DFT results

Compound; Symmetry; Functional; Result; measured
Ba2Au4Ga3Bi; No. 115; r2SCAN meta-GGA; calculated energy gap 0.0 eV; -
Ca2PaNpO8; No. 10; r2SCAN meta-GGA; electron m* (∥ a) 1.4 m_0; -
Rb2HgTeS; No. 11; r²SCAN+rVV10; "nearest-neighbour Hg–S distance 2.40 Å; nearest-neighbour Hg–Te distance 2.82 Å; nearest-neighbour Rb–S distance 3.19 Å"; -
Cs2TiW3O12; No. 166; r²SCAN+SOC; "spin-splitting energy ΔE (VB) 0.00 meV; linear-in-k valence-band spin-splitting parameter 0.00 eV Å; CB spin splitting 0.00 meV; spin-splitting coefficient α for conduction electrons 0.00 eV Å"; -
FeCu2Al3; Cmmm; r2SCAN meta-GGA; V/N 13 Å³ per atom; -
α-PbO2; Pbcn; HSE06 hybrid DFT; calculated energy gap 0.2 eV; PbO2 (β, P42/mnm): optical gap 1.7 eV
CoPa6Cl15; No. 229; r²SCAN+U+rVV10; "average Bader charge of Co -2.17 e; average Bader charge of Pa 2.06 e; average Bader charge of Cl -0.68 e"; -
YNiP2; No. 129; r2SCAN meta-GGA; "nearest-neighbour Ni–P distance 2.24 Å; dNN(P–P) 2.64 Å; nearest-neighbour Y–P distance 2.89 Å"; -
Sr6CaMn4O13; No. 4; r²SCAN+U; "nearest-neighbour Mn–O distance 1.85 Å; nearest-neighbour Ca–O distance 2.33 Å; nearest-neighbour Sr–O distance 2.40 Å"; -
MgFeTiO4; P4122; r²SCAN+U; "electron DOS mass mde 8.8 m_0; Nc at 300 K 6.5e+20 cm⁻³; E(next same-spin CB) − E(lowest CB) 0.00 eV; hole mass 23 m_0; hole DOS effective mass 17 m_0; effective valence band density of states (300 K) 1.8e+21 cm⁻³"; -
Rb3La2NpTe6; C2/m; r²SCAN+rVV10; "average Bader charge of Rb 0.78 e; average Bader charge of La 1.76 e; average Bader charge of Np 1.70 e; average Bader charge of Te -1.26 e"; -
Zr5Si2Bi2; Cmce; r2SCAN meta-GGA; "plasma energy 2.12 eV; rms band velocity at the Fermi level 2.34 ×10⁵ m/s; bulk resistivity × electron mean free path 28.6 ×10⁻¹⁶ Ω m²; ωp,min 1.61 eV; ħω_p (max) 2.41 eV; resistivity–mean free path product along the best axis 23.1 ×10⁻¹⁶ Ω m²"; -